DFT results

| Crystal | System | Theory | Remark | Vertical level above valence band of Si (charge +1 to 0) [eV] | Relaxation energy after the vertical transition (charge +1 to 0) [eV] | Mass-weighted displacement ΔQ between the charge states (+1/0) [amu^½ Å] |
|---|---|---|---|---|---|---|
| silicon vacancy (V_Si) in the vicinity of the Si(111)-SiO2 interface | d = 0.7 Å into Si from interface 2, site coordinated by 1 O and 3 Si atoms | hybrid DFT (HSE06) | one site in one model; one charge is only metastable; not converged with the cell's size; this method missed its lab check | 0.21 | 0.27 | 3.9 |